HfO2 (Pca21), Sr on Hf's site next to interstitial H; DFT-r2SCAN; metastable transition level above valence band (0/-1): 0.34 eV; metastable transition level above valence band (-1/-2): 4.87 eV; metastable transition level above valence band (-2/-3): 1.70 eV